DFT results

When SnGe2O6 [C222, No. 21] is calculated with DFT-PBE (remark: doubtful), the harmonic average of the effective mass of holes over crystal directions is 3.639 m₀. When Al2PSb [R3m] (-3% uniaxial strain along [0001]) is calculated with GLLB-SC, the harmonic average of the effective mass of holes over crystal directions is 0.259 m₀. When ordered Mg0.125Zn0.875Te [Pm, No. 6] (+1.6% [100] uniaxial strain) is calculated with DFT-PBEsol, the harmonic average of the effective mass of holes over crystal directions is 0.234 m₀, the energy relative to the unstrained structure is 1.265 meV atom⁻¹ and the axial stress under uniaxial loading (tensile positive) is 0.931 GPa. We ran revPBE on ordered Zr0.75Ti0.25O2 [Pmm2, No. 25] and found that its harmonic average of the effective mass of holes over crystal directions is 1.615 m₀.